Crystal & Symmetry & Method & Result \\
\hline
RaLuAgS3 & C2/m & DFT-HSE06 & computed band gap 2.0 eV \\
La2Co2P2N & C2/m & r2SCAN + SOC & MCA constant 0.41 MJ/m³; magnetocrystalline energy 0.15 meV per magnetic atom; anisotropy field 3.9 T; magnetic hardness parameter 2.70; upper bound on (BH)_max 14 kJ/m³; spin part of the magnetisation 0.27 T \\